Simulation summary

Formula & Theory & Remark & Unrelaxed W_sep [J/m2] & out-of-plane spacing between the 2D layer and the electrode [Å] & WF of the contact [eV] & Vacuum level with the sheet relative to that without it [eV] \\
\hline
1L-GaS supported on ZrN(100) & r²SCAN+rVV10 & the sheet didn't stay whole & 1.75 & 2.76 & 2.15 & 1.99 \\